We ran hybrid DFT (HSE06) on a hexagonal Ni5Cu(11-20) slab (P-6m2) (6.1 Å film) and found that its near-Fermi-level density of states (DOS, window half-width ≈ 0.2 eV) is 0.259 states/eV per atom, its spin polarization near the Fermi level is -6.25 % and its maximum local spin moment is 1.059 μB.

We ran DFT (LDA) on a cubic TaC(001) slab (8.9 Å film) and found that its near-Fermi-level density of states (DOS, window half-width ≈ 0.2 eV) is 0.309 states/eV per atom.

When an orthorhombic Mg4La2IrRh(010) slab (Amm2) (6.2 Å film) is calculated with r2SCAN+SOC, the near-Fermi-level density of states (DOS, window half-width ≈ 0.2 eV) is 0.640 states/eV per atom.

We ran hybrid DFT (HSE06) on a (001)-oriented slab of CuSn2 (about 12 Å thick, with Al for the outermost Sn) (remark: doubtful) and found that its near-Fermi-level density of states (DOS, window half-width ≈ 0.2 eV) is 0.417 states/eV per atom.